* BaS, (110) film, about 11 Å thick, with Ca for the outermost Ba: HSE06@PBE calculated direct gap Eg,dir 2.553 eV